First-principles data

Sn$_2$Ta$_5$V in P-4m2, Sb$_\text{Sn}$, 1/8 substitution / PBEsol / electronic density of states near the Fermi level (within about 0.4 eV) 1.035 states/eV per atom